Task: estimate the r2SCAN+rVV10 result for initially bare CoSi2(111), ending in a Si-Co-Si trilayer, after adsorbing 12.8 H per nm² (surface unit cell of 1.10 nm²) (remark: from a provisional projection).
Answer: mean H-Co ICOHP (added H bonded to 1 Co and 1 Si) -1.61 eV, mean H-Co bond order ICOBI (added H bonded to 1 Co and 1 Si) 0.23, mean H-Si ICOHP (added H bonded to 1 Co and 1 Si) -3.80 eV and mean H-Si bond order ICOBI (added H bonded to 1 Co and 1 Si) 0.48